Calculated properties

transition-state theory on r2SCAN+rVV10 run on α-cristobalite SiO₂(101) slab terminated by 4.9 single Si–OH groups per nm² of surface, etch step (*O)3SiF + HF(g) → (*O)2SiF2 + *OH (HF breaking the Si-O back bond; biaxially strained by -4%), supercell cross-section 1.50 nm² (remark: this method missed its lab check on barriers) finished: log base 10 of the number of barrier crossings per second per open site from the gas at 250 °C and 1 Torr = -6.3, log base 10 of the number of barrier crossings per second per open site from the gas at 600 °C and 1 Torr = -2.7, log base 10 of the per-second reaction rate constant of the adsorbed species at 25 °C = -14.0, log base 10 of the per-second reaction rate constant of the adsorbed species at 250 °C = -2.7, log base 10 of the per-second reaction rate constant of the adsorbed species at 600 °C = 3.3